Calculated properties

- pristine Cu(100), C atom (in C6H16NSi; bonded to 3 H and C; one of 4 alike) of reacted SiH3(NiPr2) (split into C6H16NSi (on Cu) and H (on Cu)), at a coverage of 0.99/nm²: PBEsol ΔSCF on r²SCAN+rVV10 geometries (remark: not checked against measurements; other products may be lower; the hole is probably overscreened in this small cell; a charge-transfer final state, so the main line may lie higher) core-level C 1s binding-energy shift (relative to C bonded to 3 H and C in gaseous SiH3(NiPr2), after adding the adsorbate-free surface's work function) -0.70 eV
- HfO2(001) (monoclinic, fluorinated, bridging F: 7.6 nm⁻²), C atom (bonded to 3 C and Ru; one of 2 alike) of intact adsorbed Ru(EtCp)2, at a coverage of 0.95/nm²: r²SCAN ΔSCF on r²SCAN+rVV10 geometries (remark: not checked against measurements; one of several forms of this termination; the surface is metastable, as it has a lower form) core-level C 1s binding-energy shift (relative to C bonded to 3 C and Ru in gaseous Ru(EtCp)2) 0.05 eV, initial-state part of the C 1s shift (relative to C bonded to 3 C and Ru in gaseous Ru(EtCp)2) 0.84 eV, final-state (screening) part of the C 1s shift (relative to C bonded to 3 C and Ru in gaseous Ru(EtCp)2) -0.79 eV
- clean β-Si3N4(0001) slab, C atom (in C8H12Pt; bonded to H and 2 C, and to N of the surface) of reacted Pt(MeCp)Me3 (split into C9H15Pt (on N and Si) and H (on N)), at a coverage of 0.67/nm²: PBEsol ΔSCF on r²SCAN+rVV10 geometries (remark: not checked against measurements; the surface is metastable, as it has a lower form; other products may be lower) core-level C 1s binding-energy shift (relative to C bonded to H, 2 C and Pt in gaseous Pt(MeCp)Me3, C-C 1.43 Å, C-Pt 2.33 Å) 1.54 eV
- low-cristobalite SiO2 (101) facet terminated by single silanols at 4.9/nm², C atom (in C4H10GaO3; bonded to 2 H, C and Ga; one of 2 alike) of the adsorbed product of the step O-GaEt2* + O3 → O-GaEt(CH2CH2-OOOH)* (earlier: GaEt3 binds at O-H and loses Et as C2H6), at a coverage of 0.61/nm²: PBEsol ΔSCF on r²SCAN+rVV10 geometries (remark: not checked against measurements; the product may have lower forms) core-level C 1s binding-energy shift (relative to C bonded to 2 H, C and Ga in gaseous GaEt3) -0.14 eV
- hydroxylated α-Al2O3(0001), with 15.3 bridging OH per nm², C atom (bonded to O and 2 C; one of 6 alike) of intact adsorbed In(acac)3, coverage 0.73 per nm²: PBEsol ΔSCF on r²SCAN+rVV10 geometries (remark: not checked against measurements; less sure, as electrons probably drifted into a level that the hole pulls down) core-level C 1s binding-energy shift (relative to C bonded to O and 2 C in gaseous In(acac)3) -0.91 eV
- am-InGaZnO4 with a surface OH concentration of 6.9 per nm², C atom (in C4H11O3Si; bonded to 2 H, O and C; one of 2 alike) of the adsorbed product of the step O-Si(OEt)3* + H2O → O-Si(OH)(OEt)2* + EtOH (earlier: Si(OEt)4 binds at O-H and loses OEt as EtOH), at a coverage of 0.86/nm²: HSE06 ΔSCF on r²SCAN+rVV10 geometries (remark: not checked against measurements; one small patch, and a learned potential made the glass; the surface is metastable, as it has a lower form; the product may have lower forms) core-level C 1s binding-energy shift (relative to C bonded to 2 H, O and C in gaseous Si(OEt)4) -1.08 eV
- fluorinated anatase TiO2(101), with 5.2 terminal F and 5.2 bridging F per nm², C atom (bonded to 2 H, O and C) of intact adsorbed EtOH, coverage 0.86 per nm²: r²SCAN ΔSCF on r²SCAN+rVV10 geometries (remark: not checked against measurements) core-level C 1s binding-energy shift (relative to C bonded to 2 H, O and C in gaseous EtOH) 0.52 eV, initial-state part of the C 1s shift (relative to C bonded to 2 H, O and C in gaseous EtOH) 1.93 eV, final-state (screening) part of the C 1s shift (relative to C bonded to 2 H, O and C in gaseous EtOH) -1.41 eV
- AlN(10-10) (clean surface), C atom (in C3H7O; bonded to 3 H and C; C-C 1.52 Å) of reacted iPrOH (split into C3H7O (on Al) and H (on N)), at a coverage of 1.08/nm²: PBEsol ΔSCF on r²SCAN+rVV10 geometries (remark: not checked against measurements; other products may be lower) core-level C 1s binding-energy shift (relative to C bonded to 3 H and C in gaseous iPrOH, a mean over 2 such atoms) -1.15 eV
- pristine Ru(0001), C atom (bonded to 3 H and C; one of 3 alike) of intact adsorbed tBuCOOH, at a coverage of 0.99/nm²: r²SCAN ΔSCF on r²SCAN+rVV10 geometries (remark: not checked against measurements; the hole is probably overscreened in this small cell; a charge-transfer final state, so the main line may lie higher) core-level C 1s binding-energy shift (relative to C bonded to 3 H and C in gaseous tBuCOOH, a mean over 3 such atoms, after adding the adsorbate-free surface's work function) 0.11 eV, final-state (screening) part of the C 1s shift (relative to C bonded to 3 H and C in gaseous tBuCOOH, a mean over 3 such atoms, after adding the adsorbate-free surface's work function) -0.90 eV
- Ge(100)-(2×1):H,OH with one of each on every dimer and all OH along the same edge of the row, C atom (in C2H6In; bonded to 3 H and In; one of 2 alike) of reacted InMe3 (split into C2H6In (on O) and CH3 (on Ge)), at a coverage of 0.78/nm²: r²SCAN ΔSCF on r²SCAN+rVV10 geometries (remark: not checked against measurements; other products may be lower) core-level C 1s binding-energy shift (relative to C bonded to 3 H and In in gaseous InMe3) -0.86 eV, initial-state part of the C 1s shift (relative to C bonded to 3 H and In in gaseous InMe3) 0.53 eV, final-state (screening) part of the C 1s shift (relative to C bonded to 3 H and In in gaseous InMe3) -1.39 eV
- SiO2/4H-SiC(11-20) stack, C atom (bonded to 1 C at 1.56 Å and 3 Si at 1.92 to 1.95 Å; 1.7 Å from the defect's centre; 2.4 Å into the 4H-SiC from the interface) at a Si vacancy (charge +1; spin moment 1 μB; 3.8 Å into the 4H-SiC from the interface) in a stack: r²SCAN ΔSCF on HSE06 geometries (remark: atoms' shifts narrowly missed their lab check; one small model of the interface; the mean of any spin-split line; atoms move off their sites) core-level C 1s binding-energy shift (relative to the mean line inside the 4H-SiC without the defect) 1.18 eV
- bare Mo(110), C atom (in C8H13Pt; bonded to H and 2 C, and to 2 Mo of the surface) of the adsorbed product of the step Pt(MeCp)Me3 → Pt(MeCp)Me2* + Me*, coverage 0.89 per nm²: r²SCAN ΔSCF on r²SCAN+rVV10 geometries (remark: not checked against measurements; the product may have lower forms) core-level C 1s binding-energy shift (relative to C bonded to H, 2 C and Pt in gaseous Pt(MeCp)Me3, C-C 1.43 Å, C-Pt 2.33 Å, after adding the adsorbate-free surface's work function) -1.25 eV, initial-state part of the C 1s shift (relative to C bonded to H, 2 C and Pt in gaseous Pt(MeCp)Me3, C-C 1.43 Å, C-Pt 2.33 Å, after adding the adsorbate-free surface's work function) 1.23 eV, final-state (screening) part of the C 1s shift (relative to C bonded to H, 2 C and Pt in gaseous Pt(MeCp)Me3, C-C 1.43 Å, C-Pt 2.33 Å, after adding the adsorbate-free surface's work function) -2.48 eV
- Si(100)-(2×1):H,OH with one of each on every dimer and all OH along the same edge of the row, C atom (in C10H10Ni; bonded to H, 2 C and Ni; one of 8 alike) of reacted NiCp2 (inserted into a surface Si-Si bond), at a coverage of 0.85/nm²: r²SCAN ΔSCF on r²SCAN+rVV10 geometries (remark: not checked against measurements; the surface is metastable, as it has a lower form; other products may be lower) core-level C 1s binding-energy shift (relative to C bonded to 4 H in gaseous CH4) -1.72 eV, initial-state part of the C 1s shift (relative to C bonded to 4 H in gaseous CH4) 1.15 eV, final-state (screening) part of the C 1s shift (relative to C bonded to 4 H in gaseous CH4) -2.87 eV